tetragonal CCr2LaSi2 in P4/mmm, +1% uniaxial strain along [001] by PBEsol (remark: without LO-TO splitting) → maximum zone-center phonon frequency (no LO-TO splitting) 557 cm-1
L12 Ir3V by SevenNet-l3i5 (machine-learned potential) → softest optical mode frequency at q = 0 (negative if unstable) 92.43 cm-1
rhombohedral magnesium cadmium mercury sulfide MgCdHg3S5 in R3m by PET-MAD-S 1.6 (machine-learned potential) → V/N 25.3 A^3/atom
orthorhombic GeTe in Cmcm by r²SCAN+D3(BJ) → N(E) within ~0.2 eV of E_F 0.181 states/eV per atom, average Fermi velocity 5.778 10⁵ m/s